Computed values

bare Cu(111), inhibitor layer of benzenethiol (bound by PhSH → C6H5S* + ½ H2), 1.48 nm² cell
functional: optB88-vdW//r2SCAN+rVV10
remark: r2SCAN+rVV10 missed its lab check on layers' densities and losses
differential reaction energy per molecule between coverages of 0 and 0.7 nm⁻²: -1.44 eV
differential reaction energy per molecule between coverages of 0.7 and 1.3 nm⁻²: -1.45 eV
differential reaction energy per molecule between coverages of 1.3 and 2 nm⁻²: -1.60 eV
differential reaction energy per molecule between coverages of 2 and 2.7 nm⁻²: -1.64 eV
differential reaction energy per molecule between coverages of 2.7 and 3.4 nm⁻²: -0.99 eV
differential reaction energy per molecule between coverages of 3.4 and 4 nm⁻²: -1.25 eV